First-principles data

r2SCAN+rVV10 run on Al₂MgSe₄ in #166 finished: formation energy = -1.13 eV per atom